Ba3ZnSb2O9 in P63/mmc by r²SCAN => temperature derivative of thermal pressure in the a direction at 300 K 4.5 MPa/K, thermal pressure slope ∂P_th/∂T along b at 300 K 4.5 MPa/K, c-axis thermal pressure coefficient at 300 K 3.8 MPa/K
Mn₅Ge₃ in P6₃/mcm by r²SCAN => temperature derivative of thermal pressure in the a direction at 300 K 4.6 MPa/K, thermal pressure slope ∂P_th/∂T along b at 300 K 4.6 MPa/K, c-axis thermal pressure coefficient at 300 K 6.7 MPa/K
LaFe₂P₂ in I4/mmm by r²SCAN => temperature derivative of thermal pressure in the a direction at 300 K 3.7 MPa/K, thermal pressure slope ∂P_th/∂T along b at 300 K 3.7 MPa/K, c-axis thermal pressure coefficient at 300 K 2.5 MPa/K
orthorhombic beryllium silicon nitride by r²SCAN => temperature derivative of thermal pressure in the a direction at 300 K 2.4 MPa/K, thermal pressure slope ∂P_th/∂T along b at 300 K 2.6 MPa/K, c-axis thermal pressure coefficient at 300 K 2.2 MPa/K
karrooite (magnesium dititanate) in Cmcm by r²SCAN => temperature derivative of thermal pressure in the a direction at 300 K 3.4 MPa/K, thermal pressure slope ∂P_th/∂T along b at 300 K 3.6 MPa/K, c-axis thermal pressure coefficient at 300 K 3.7 MPa/K
delafossite LaCuO₂ in R-3m by r²SCAN => temperature derivative of thermal pressure in the a direction at 300 K 1.1 MPa/K, thermal pressure slope ∂P_th/∂T along b at 300 K 1.1 MPa/K, c-axis thermal pressure coefficient at 300 K 1.3 MPa/K
Y2Mo2O7 in I41/a by r2SCAN+U => temperature derivative of thermal pressure in the a direction at 300 K 5.3 MPa/K, thermal pressure slope ∂P_th/∂T along b at 300 K 5.3 MPa/K, c-axis thermal pressure coefficient at 300 K 5.8 MPa/K
ZnS (zinc sulfide) in P3m1 by r²SCAN => temperature derivative of thermal pressure in the a direction at 300 K 1.4 MPa/K, thermal pressure slope ∂P_th/∂T along b at 300 K 1.4 MPa/K, c-axis thermal pressure coefficient at 300 K 1.5 MPa/K
ordered In₀.₅Al₀.₅Sb in I-42d by r2SCAN+rVV10 => temperature derivative of thermal pressure in the a direction at 300 K 0.77 MPa/K, thermal pressure slope ∂P_th/∂T along b at 300 K 0.77 MPa/K, c-axis thermal pressure coefficient at 300 K 0.74 MPa/K
β-molybdenum digermanide in I4/mmm by r²SCAN => temperature derivative of thermal pressure in the a direction at 300 K 4.5 MPa/K, thermal pressure slope ∂P_th/∂T along b at 300 K 4.5 MPa/K, c-axis thermal pressure coefficient at 300 K 5.6 MPa/K
Ba3Nb2O7 in I4/mmm by r²SCAN => temperature derivative of thermal pressure in the a direction at 300 K 3.7 MPa/K, thermal pressure slope ∂P_th/∂T along b at 300 K 3.7 MPa/K, c-axis thermal pressure coefficient at 300 K 3.4 MPa/K
β-GaSe in P63/mmc by r2SCAN+rVV10 => temperature derivative of thermal pressure in the a direction at 300 K 1.2 MPa/K, thermal pressure slope ∂P_th/∂T along b at 300 K 1.2 MPa/K, c-axis thermal pressure coefficient at 300 K 0.56 MPa/K
stannite Cu₂ZnGeTe₄ by r2SCAN+rVV10 => temperature derivative of thermal pressure in the a direction at 300 K 1.6 MPa/K, thermal pressure slope ∂P_th/∂T along b at 300 K 1.6 MPa/K, c-axis thermal pressure coefficient at 300 K 1.7 MPa/K
WGe₂ (tungsten digermanide) in Pnma by r²SCAN => temperature derivative of thermal pressure in the a direction at 300 K 3.9 MPa/K, thermal pressure slope ∂P_th/∂T along b at 300 K 3.5 MPa/K, c-axis thermal pressure coefficient at 300 K 4.6 MPa/K
C40 molybdenum disilicide by r²SCAN => temperature derivative of thermal pressure in the a direction at 300 K 4.8 MPa/K, thermal pressure slope ∂P_th/∂T along b at 300 K 4.8 MPa/K, c-axis thermal pressure coefficient at 300 K 4.3 MPa/K
ordered Mg₀.₅Zn₀.₅O in Pmc2₁ by r²SCAN => temperature derivative of thermal pressure in the a direction at 300 K 2.0 MPa/K, thermal pressure slope ∂P_th/∂T along b at 300 K 2.0 MPa/K, c-axis thermal pressure coefficient at 300 K 1.6 MPa/K